Calculations on Mg<sub>3</sub>ZnCd<sub>2</sub>S<sub>3</sub>Se<sub>3</sub> (space group #157) with HSEsol (remark: doubtful: it includes the strain energy of another functional's geometry) yield an E<sub>mix</sub> (ref. MgCdSSe and MgZnSSe, both P3m1) of -4.255 meV per atom.